Computed values

formula & space group & functional & remark & result \\
\hline
tetragonal LiLa$_3$Te$_4$(100) surface & I4/mmm, no. 139 & DFT (r2SCAN) & on (100), next to La & kinetic barrier to dissociation of surface-bound NH$_3$ with the r2SCAN meta-GGA 1.66 eV; dissociative adsorption barrier of gas-phase NH$_3$ (r2SCAN) 0.80 eV; r2SCAN dissociative adsorption energy of NH$_3$ (adjacent fragments) -0.61 eV; E$_{TS}$(NH$_3$ dissociation, r²SCAN) 0.797 eV \\
cubic Zr$_{12}$TiSn$_3$O$_{32}$ & I$\bar{4}$3m, no. 217 & DFT (r2SCAN) & - & net magnetization 0.00 μB per atom \\
filled skutterudite CeRu₄P₁₂ & - & DFT (r2SCAN) & - & formation enthalpy -0.77 eV atom⁻¹ \\
BeGeN2 & Pna21 & DFT (r2SCAN) & - & r2SCAN electronic dielectric constant 4.92 \\
orthorhombic Ce$_2$Ni$_2$Zn & Immm, no. 71 & r2SCAN+rVV10 & - & formation enthalpy -0.30 eV atom⁻¹ \\
monoclinic Zn$_2$MnTa$_2$O$_8$ & C2/c, no. 15 & hybrid DFT (HSE06) & - & calculated smallest valence-to-conduction band separation at the same k-point 4.09 eV \\
triclinic Sr$_3$CdGa$_8$(SeO$_3$)$_{16}$ & P1, no. 1 & hybrid DFT (HSE06) & - & atomic volume 13.8 A^3/atom \\
CuGa3As2Se2 & P-4m2 & hybrid DFT (HSE06) & - & calculated smallest valence-to-conduction band separation at the same k-point 0.97 eV; bandgap calculated with spin–orbit coupling (SOC) 0.89 eV \\